With rVV10, we obtain for TiAsPO₆F₂ (space group P3m1, #156) (remark: doubtful: the cell and its end members may not have kept one structure) an energy of mixing from TiP2O6F2 and TiAs2O6F2 in the P-3m1 structure of 8.264 meV/atom.